First-principles data

Task: estimate the r2SCAN + SOC result for NbPZr (space group #62) (crystal structure from r2SCAN, cell edges b, a, c in order of increasing length).
Answer: v_F (Fermi-surface average) 4.12 ×10⁵ m/s

Q: What does r2SCAN+rVV10 give for one H2 molecule in vitreous Nb₂O₅ (at the saddle point of the hop through one cell's limiting aperture, a ring window of 6 Nb and 6 O atoms, centered 2.01 Å from the closest atom of the undeformed glass, nearest contact H–O 2.27 Å) (remark: a learned potential made the glass; bonds of the glass change)?
A: The largest harmonic wavenumber of the guest species with the host immobilized is 4400 cm⁻¹, the 2nd largest harmonic wavenumber of the guest species with the host immobilized is 580 cm⁻¹, the 3rd highest harmonic normal-mode frequency of the gas species with the glass network fixed is 420 cm⁻¹, the 4th largest harmonic wavenumber of the guest species with the host immobilized is 330 cm⁻¹ and the 5th largest harmonic wavenumber of the guest species with the host immobilized is 220 cm⁻¹.

Task: estimate the ωB97M-V//ωB97X-D3(BJ) result for the gas-phase dissociation HfI(NMe2)2⁺ → Hf(NMe2)2 + I⁺ (remark: not checked against measurements; includes a large, rough spin-orbit shift).
Answer: dissociation energy at 0 K 7.97 eV

Q: What does DFT-HSE06 give for Rh substituting for Mg (RhMg) in B1 MgO?
A: The free-to-bound emission linewidth at 300 K (hole capture in charge state 0) is 0.82 eV.

Task: estimate the r2SCAN+rVV10 result for MoO2Cl2 adsorbed on a full inhibitor layer of pyrrole (bound by pyrrole → C4H4N* + ½ H2; 4.6 per nm²), less one molecule per cell, on bare (110) face of molybdenum (surface cell area 1.54 nm²) (remark: not checked against measurements; the inhibitors move aside, over an unknown barrier).
Answer: adsorption energy of the intact molecule, negative when bound -4.52 eV

Task: estimate the DFT-HSE06 result for Pt substituting for Ga (PtGa) in wurtzite GaN (space group #186) (spin state with total moment 1 μB for defect charge +2 and 2 μB for defect charge +1).
Answer: (+1/+2) charge transition level above the VBM 0.42 eV and (+1/+2) charge transition level below the CBM 2.80 eV

Task: estimate the DD-r2SCAN result for Mo substituting for In (MoIn) in cubic In₂O₃ (lowest formation energy configuration for each q) (remark: not checked against measurements).
Answer: (+1/+2) charge transition level above the VBM 2.57 eV, pressure coefficient of ε(+2/+1) − E_V -9 meV/GPa and pressure coefficient of the depth of the (+2/+1) charge transition level below the conduction band edge 45 meV/GPa

Q: What does r2SCAN+rVV10 give for perovskite-phase SrTiO₃ with 1 aluminum and 1 niobium co-substituted for titanium in every 4 formula units (most stable of the configurations tested, unstressed P4/m structure) (remark: not checked against measurements)?
A: The fractional contribution of oxygen to the valence band edge is 0.97, the normalized projection of the CBM onto Ti atoms is 0.57 and the normalized projection of the CBM onto Nb atoms is 0.39.

Q: What does ωB97M-V//ωB97X-D3(BJ) give for the gas-phase ion-pair formation e⁻ + GaMe2Ph → GaMePh⁺ + CH3⁻ + e⁻ (remark: not checked against measurements)?
A: The 0 K thermochemical limit for the reaction is 9.04 eV.

Q: What does r2SCAN+rVV10 give for an inhibitor layer of dichlorodimethylsilane (bound by SiMe2Cl2 + H* → SiC2H6Cl* + HCl) on non-crystalline Si₃N₄ with 4.3 surface NH₂ and 4.3 surface NH per square nanometer (surface cell area 1.16 nm²) (remark: this method missed its lab check on layers' densities and losses; one patch of a glass that a learned potential made; the slab has a lower form)?
A: The θ_sat, until sites run out or further molecules gain over 0.5 eV less than the first is 2.6 molecules per nm².

Task: estimate the HSE06 on r2SCAN geometries result for an H atom (neighbours In at 1.87 Å (which has 5 O), Ga at 1.87 Å (4 O); nearest O at 2.49 and 2.68 Å) at interstitial H (charge -1; as H on metal; nearest metals Ga at 1.9 Å, In at 1.9 Å, Ga at 3.2 Å, Ga at 3.2 Å and Ga at 3.4 Å) in amorphous-phase InGaZnO₄ (remark: such values missed their lab check, which had only other elements; a learned potential made the glass; usually not the lowest form at this charge; includes a lasting rearrangement of the glass).
Answer: C_Q(²H) 0.054 MHz and quadrupole asymmetry parameter η 0.23

Q: What does r2SCAN+rVV10 give for a surface C atom (bonded to 3 H, and to C of the adsorbate; 0.1 Å above the adsorbate-free surface's top heavy atom) beside reacted CO2 (turned into C2H3O2 (with CH3 from the slab, on Si)) on am-SiO₂ with a surface concentration of 4.1 Si-CH₃ moieties per nm² (surface concentration Γ = 0.69 nm⁻²) (remark: one small patch, and a learned potential made the glass; other products may be lower)?
A: The C–H bond length is 1.09 Å and the C–C bond length to the adsorbate is 1.49 Å.

Task: estimate the rev-vdW-DF2 result for the decomposition of adsorbed MoO₂(HCl)NCl to adsorbed MoO₂NCl and HCl over the Mo/N-terminated (001) surface of β-Mo₂N (remark: this method missed its lab check; only an estimate, as no saddle converged).
Answer: intrinsic activation energy of the surface step, from the adsorbed reactant 0.20 eV

Task: estimate the r2SCAN+rVV10 result for the reaction Br* + H* → HBr(g) (recombinative desorption) at two neighbouring rebonded atoms at a step's foot (Si-Br and Ge-H) on Si(001)-(2×1) with SB steps having rebonded edges and Cl passivation away from the reaction site (4.73 nm² supercell) (remark: not checked against measurements).
Answer: reaction energy to the separated products 2.89 eV, reaction energy, final state = products on the surface before desorption 2.31 eV and energy cost of desorbing the gaseous product from the surface 0.58 eV

Task: estimate the B2GP-PLYP-D3(BJ)//ωB97X-D3(BJ) result for the reaction SiFClBr₂(g) + e⁻ → SiClBr₂⁻(g) + F(g) (remark: not checked against measurements).
Answer: 0 K thermochemical limit for the reaction 3.40 eV

Task: estimate the r2SCAN+rVV10//rev-vdW-DF2 result for CH₃CH(CH₃)N(ads) → CH₃C(CH₃)N(ads) + H(ads) on the Ni(111) surface (remark: the same calculation in rev-vdW-DF2 missed its lab check).
Answer: intrinsic activation energy of the surface step, from the adsorbed reactant 0.64 eV

Q: What does r2SCAN+rVV10 give for the reaction [C4H9O]* + Ru(tmm)(CO)3 → [C4H9O]Ru(tmm)(CO)2* + CO (Ru(tmm)(CO)3 = tricarbonyl(trimethylenemethane)ruthenium) at a full inhibitor layer of butanal (bound by butanal + H* → C4H9O*; 3.0 per nm²), less one molecule per cell, on hydroxylated monoclinic ZrO₂(1̄11) with 4.5 bridging OH nm⁻² (surface cell area 1.33 nm²) (remark: not checked against measurements)?
A: The reaction energy from the separated reactants to the adsorbed products is 0.59 eV.

Task: estimate the rev-vdW-DF2 result for one Sr atom on free-standing monolayer 1H-TaS2 with one Ta vacancy (remark: not checked against measurements; a trap on the path costs more to leave; the highest hop lies on one face, not in the crossing).
Answer: cross-layer diffusion barrier starting at the landing site 0.88 eV

Task: estimate the DFT-r2SCAN result for an In atom (neighbours O at 2.10, 2.13, 2.17, 2.20 and 2.22 Å; nearest metal Zn at 2.99 Å; 2.16 Å from the defect) at an O vacancy holding one H (charge 0; as H on metal; the missing O was bonded to 1 In and 3 Zn; nearest metals Zn at 1.9 Å, Zn at 2.0 Å, In at 2.2 Å, Zn at 2.2 Å and Zn at 3.1 Å) in amorphous In-Ga-Zn-O (In:Ga:Zn = 5:1:6) (remark: a learned potential made the glass; it may ionize in a larger cell; this form is never the stable one in HSE06).
Answer: s-orbital spin population in the atom's PAW sphere 0.005 electrons, p-electron spin moment of the atom within its PAW sphere 0.003 electrons and d contribution to the atomic spin moment inside the PAW sphere 0.002 electrons

Q: What does RPBE give for CaCu₂Ge₂ (space group #139) (remark: not checked against measurements)?
A: The aa component of the squared intraband plasma frequency, (ħω_p,aa)² is 26.4 eV² and the cc component of the squared intraband plasma frequency, (ħω_p,cc)² is 47.2 eV².

Task: estimate the DFT-r2SCAN result for interstitial O at the metastable form of the coincidence interface of Al-terminated θ-CuAl2(001) with Ta-terminated WC-type TaN(0001) (preferred interstitial site, one solute in every 1.08 nm², 3:15 surface cells coincident, 15° twist, TaN lattice strained by 0.1% and -3.7%) (remark: not checked against measurements; an idealized interface, with no sites tried inside the TaN; the clean interface may be only metastable).
Answer: energy change on segregation from an interstitial site in bulk CuAl₂ (negative if energetically favourable) -0.58 eV

Task: estimate the a collision-limit estimate on ωB97M-V//PBE0-D3(BJ) result for the gas-phase reaction BCl2(OPh) → BCl2 + OPh (remark: not checked against measurements).
Answer: upper bound on log10(k∞/s⁻¹) at 200 °C -34.6, upper bound on log10(k∞/s⁻¹) at 300 °C -25.2 and upper bound on log10(k∞/s⁻¹) at 400 °C -18.5

Task: estimate the r2SCAN+rVV10 result for a parallel-plate capacitor of wurtzite-type Al₀.₆₇Sc₀.₃₃N(0001) with both Au(111) plates grounded (fcc gold constrained to the film's in-plane cell, ordered alloy 8 cationic layers thick with minority cations along zigzag chains, one domain, sharp interfaces, polarization directed away from the electrode next to the first layer) (remark: not checked against measurements; an electrode reconstructed).
Answer: mean cation Bader charge q_Bader in cation plane 1 2.24 e, mean cation Bader charge q_Bader in cation plane 2 2.24 e, mean cation Bader charge q_Bader in cation plane 3 2.24 e, mean cation Bader charge q_Bader in cation plane 4 2.24 e, mean cation Bader charge q_Bader in cation plane 5 2.24 e and mean cation Bader charge q_Bader in cation plane 6 2.24 e

Q: What does PBEsol on r2SCAN geometries give for slip by 1/6[112̄] on the (111) plane in TeZn (space group #216) (glide set, p = 10×10²⁰ cm⁻³) (remark: not checked against measurements)?
A: The unstable stacking fault energy γ_usf with relaxation only normal to the slip plane is 555 mJ/m² and the generalised stacking fault energy at complete slip, with relaxation restricted to the normal direction is 21.0 mJ/m².